Computed values

At the DD-r²SCAN + one-dimensional multiphonon theory with HSE06 coupling level, vanadium (V, which isn't a vacancy) on Hf's site in monoclinic HfO2 (space group P21/c) (net spin 1 μB at charge +2 and 0 μB at charge +1) (remark: the same atoms are lower as another defect; the host also self-traps holes; from an extrapolated curve; such values missed their lab check badly, and real capture can be far faster) shows a direct NMP hole capture cross section, 300 K, charge state +1 of 3e-18 cm².